First-principles data

Task: estimate the LDA result for NaBeAs [P-6m2] (remark: without LO-TO splitting).
Answer: highest zone-center phonon frequency 604 cm-1

Q: What does MACE-MPA-0 (machine-learned potential) give for RuCu3Al4 [Cmmm] (remark: without LO-TO splitting)?
A: The highest zone-center phonon frequency is 354 cm-1.

Q: What does rVV10 give for Sn$_{2}$ZrS$_{4}$Se$_{2}$ [Cm, No. 8] (remark: without LO-TO splitting)?
A: The highest zone-center phonon frequency is 310 cm-1.

Task: estimate the r2SCAN result for Bi$_{2}$SrO$_{6}$ [P$\bar{3}$1m, No. 162] (+4.5% (10$\bar{1}$0) biaxial strain) (remark: without LO-TO splitting).
Answer: highest zone-center phonon frequency 557 cm-1

Q: What does PET-MAD-S 1.6+D3(BJ) (machine-learned potential) give for RuHfI$_{6}$ [P$\bar{3}$1m, No. 162] (+1.5% (0001) biaxial strain) (remark: without LO-TO splitting)?
A: The highest zone-center phonon frequency is 196 cm-1.

Q: What does PBEsol give for Bi$_{2}$LaLi$_{3}$ [P$\bar{3}$m1, No. 164] (remark: without LO-TO splitting)?
A: The highest zone-center phonon frequency is 358 cm-1.

Q: What does HSE12s give for SrNiSi [P4/nmm] (remark: without LO-TO splitting)?
A: The highest zone-center phonon frequency is 350 cm-1.

Q: What does HSE06+D3(BJ) give for SnScTe$_{3}$ [P$\bar{3}$1m, No. 162] (remark: without LO-TO splitting)?
A: The highest zone-center phonon frequency is 256 cm-1.

Task: estimate the r2SCAN result for LaAuSO2 [P21] (remark: without LO-TO splitting).
Answer: highest zone-center phonon frequency 578 cm-1

Task: estimate the r2SCAN+D3(BJ) result for LiBSe2 [I-42d] (remark: without LO-TO splitting).
Answer: highest zone-center phonon frequency 615 cm-1

Q: What does PBEsol give for ZnCd$_{2}$MgTe$_{4}$ [I$\bar{4}$, No. 82] (remark: without LO-TO splitting)?
A: The highest zone-center phonon frequency is 254 cm-1.

Task: estimate the HSE06 result for Zr$_{2}$As [I4/mmm, No. 139] (in the unit cell of Ti$_{2}$As) (remark: without LO-TO splitting).
Answer: highest zone-center phonon frequency 342 cm-1